| crystal | space group | method | result | observed |
|---|---|---|---|---|
| Ti2CN | R-3m | PBE | mass density 5.12 g/cm³; energy relative to competing phases -13 meV atom⁻¹; cohesive energy per atom 7.23 eV/atom; density of states at the Fermi energy 0.35 per eV per atom | - |
| FeSrO₃ | R3m, no. 160 | r2SCAN | mass density 5.37 g/cm³; energy relative to competing phases 38 meV atom⁻¹; cohesive energy per atom 5.24 eV/atom | FeSrO3 (perovskite, Pm-3m): density = 5.488 g/cm³ (from unit-cell volume) |
| MgLiBO₃ | C2/c, no. 15 | r2SCAN | mass density 2.64 g/cm³; energy relative to competing phases -8 meV atom⁻¹; cohesive energy per atom 5.71 eV/atom | - |
| Cs₃SeS₂ | P2/m, no. 10 | r²SCAN+rVV10 | mass density 4.30 g/cm³; energy relative to competing phases 8 meV atom⁻¹; cohesive energy per atom 3.02 eV/atom | - |
| LuKCl₄ | P2/c, no. 13 | PBE | mass density 3.01 g/cm³; energy relative to competing phases 16 meV atom⁻¹; cohesive energy per atom 4.00 eV/atom | - |
| CoO | C2/m, no. 12 | r²SCAN+U | mass density 6.42 g/cm³ | CoO (cubic, Fm-3m): density = 6.45 g/cm³ (298 K) |
| Pd₃S | Cmcm, no. 63 | r2SCAN | mass density 9.24 g/cm³; energy relative to competing phases -5 meV atom⁻¹; cohesive energy per atom 4.08 eV/atom; density of states at the Fermi energy 0.247 per eV per atom | Pd3S (Ama2): density = 9.57 g/cm³ (single crystal, calculated from measured cell, X-ray) |
| B2 RhAl | Pm-3m | r2SCAN | mass density 8.17 g/cm³; energy relative to competing phases -177 meV atom⁻¹; cohesive energy per atom 5.68 eV/atom; density of states at the Fermi energy 0.22 per eV per atom | density = 8.1 g/cm³ (X-ray) |